Computed values

Crystal, Symmetry, System, Functional, Remark, Result
UBC, "Cmcm, no. 63", "(100) surface plane, 3.6 Å slab", GGA-PBEsol, -, DOS near E_F (about ±0.2 eV) 1.677 states/eV per atom
TiPt₄S₃Se₇, "P3m1, no. 156", "neutral Se(S) center (site 3 of 3), 45-atom supercell", HSE06+D3(BJ), "doubtful: the average over energy may be far from the value at the Fermi level itself, and can even change the other way", DOS near E_F (about ±0.4 eV) 0.120 states/eV per atom
SnPtSe₄, "C2/m, no. 12", "2D slab, 3L", rev-vdW-DF2, -, conduction band minimum below the vacuum level 5.2 eV
ordered In₀.₄Al₀.₆P, "C2, no. 5", "(100) surface plane, 4.4 Å slab", HSEsol, -, calculated bandgap energy 1.2 eV
IrInO₄, "P2₁/c, no. 14", "neutral In(Ir) center, 24 atoms per supercell, pure elements as reference", HSE, doubtful: it includes the strain energy of another functional's geometry, E_f 0.1 eV
In2AlP3, C2221, "neutral Al vacancy, 24-atom cell, from the pure elements", PET-OMAD-S (machine-learned potential), -, E_f 4.9 eV
rhombohedral Sb, -, "Sc(Sb) center, x_Sc = 1.85%", MS-B86bl, "doubtful: the k-mesh, or the interpolation on it, may be too coarse", DOS near E_F (about ±0.4 eV) 0.195 states/eV per atom
La₃Ag₂NiSn₃, "P6̄2m, no. 189", -, HSE, -, calculated bandgap energy 0.0 eV
AlB2-type TaB₂, -, "Y(Ta) center, x_Y = 12.5%", optB88-vdW, -, DOS near E_F (about ±0.4 eV) 0.312 states/eV per atom
Mg₄PtCu, "I422, no. 97", -, optB88-vdW, doubtful: it includes the strain energy of another functional's geometry, ΔH_f -0.4 eV atom⁻¹
Rh₂PtAl, "I4̄m2, no. 119", "neutral Vac(Rh) center (site 2 of 2), 32-atom supercell", HISS, -, DOS near E_F (about ±0.4 eV) 0.491 states/eV per atom
CaIn₂SnTe₄, "P2/m, no. 10", "Mg(In) center (site 2 of 2), 1 of 8 replaced", r²SCAN, -, DOS near E_F (about ±0.4 eV) 0.370 states/eV per atom
CdAt₂, "P3̄m1, no. 164", -, rev-vdW-DF2, -, calculated bandgap energy 1.2 eV
CuGaGe, "F4̄3m, no. 216", -, PBEsol+D3, doubtful: it includes the strain energy of another functional's geometry, ΔH_f 0.0 eV atom⁻¹
Mg2Zn5O7, R-3m, -, SevenNet-l3i5 (machine-learned potential), -, arithmetic mean of the Voigt and Reuss shear moduli 64.60 GPa; E_Hill 171.5 GPa; elastic stiffness c11 268.0 GPa; elastic stiffness c12 120.2 GPa; elastic stiffness c13 107.7 GPa; elastic stiffness c33 279.2 GPa
Mo₃VS₃Te₅, "P1, no. 1", "W(Mo) center (site 1 of 3), 1 of 6 replaced", rVV10, doubtful: it relaxed to a cell whose proportions differ from the given one's by over 8%, substitutional energy 0.4 eV
CaNi4Au8, C2/m, "neutral Au interstitial, 26-atom cell", r²SCAN, doubtful: a label or description may not fit the structure that was computed, greatest distance moved by any host atom 3.087 Å
LaRu2SiAs, I4mm, -, PET-OMAD-S (machine-learned potential), without LO-TO splitting, highest phonon wavenumber at q = 0 (without LO–TO splitting) 373 1/cm
HfNbAu, "P4/nmm, no. 129", "neutral Hf(Au) center, 24 atoms per supercell, pure elements as reference", GGA-PBEsol, -, E_f 1.8 eV
PtNiF2, R-3m, "(11-20) surface, 7.0 Å film", r2SCAN+rVV10, -, work function φ 4.5 eV
ordered Zn₁.₅Hg₀.₅GeTe₄, "C2, no. 5", -, GGA-PBEsol, -, average nearest-neighbor distance around Hg (CN = 4) 2.810 Å; average nearest-neighbor distance around Zn (CN = 4) 2.647 Å
In2S3, I41/amd, "Hg substituting for In (site 2 of 3), 1 in 16", MACE-MPA-0 (machine-learned potential), -, substitutional energy 1.3 eV
TaSnSSe₃, "Pm, no. 6", "2D slab, 2L", optPBE-vdW, -, cleavage energy E_cl 0.3 J m⁻²
Y₅Rh₂Au, "Fmmm, no. 69", "Cd(Au) center, 1 of 4 replaced", HISS, -, DOS near E_F (about ±0.4 eV) 0.642 states/eV per atom
Cr2Pd5Pt, I4/mmm, -, LDA, not the ground state, θ_D from the mean sound velocity 393.2 K
CdZnSiO₄, "P2/m, no. 10", -, SevenNet-0+D3(BJ) (machine-learned potential), -, ΔH_f -1.8 eV atom⁻¹
Ni₅Zn₂As, "I4/mmm, no. 139", "(100) surface plane, 3.6 Å slab", GGA-PBEsol, -, calculated bandgap energy 0.0 eV
TaNb2WMo4, P2/m, -, r²SCAN, -, compression modulus 245 GPa
Co₃Pt₄Ni, "I4/mmm, no. 139", "(100) surface plane, 5.7 Å slab", GGA-PBEsol, -, DOS near E_F (about ±0.2 eV) 1.597 states/eV per atom; spin polarization ratio near the Fermi energy -56.19 %; highest spin magnetic moment among all atomic sites 2.104 Bohr magnetons
Ni6SiGe, Fm-3m, -, GGA-PBEsol, -, V/N 11 Å³ per atom
kutnohorite CaMnC₂O₆, -, "Ag(Ca) center, 1 of 4 replaced", WC, -, total magnetic moment per cell 19 Bohr magnetons; highest spin magnetic moment among all atomic sites 4.495 Bohr magnetons
CaLa₂InO, "P4/mmm, no. 123", "neutral Vac(O) center, 30-atom supercell", HSE, -, DOS near E_F (about ±0.4 eV) 0.426 states/eV per atom